Calculated properties

BaCaSr4In2O2 (I4/mmm), +1.12% shear strain between [001] and [100]; DFT (r2SCAN); mean density of states in a window of roughly ±0.2 eV centred on EF 0.729 states/eV per atom; strain energy Es 0.391 meV/atom; σ_shear 0.399 GPa
PdPtSr4 (C2/m, #12), on the lattice of Ba4PtPd; hybrid DFT (HSE06); mean density of states in a window of roughly ±0.2 eV centred on EF 0.356 states/eV per atom
FeCr2S4 (C2/m); HSE03; mean density of states in a window of roughly ±0.2 eV centred on EF 0.284 states/eV per atom
AgCu (Amm2, #38); r²SCAN+SOC; mean density of states in a window of roughly ±0.2 eV centred on EF 0.314 states/eV per atom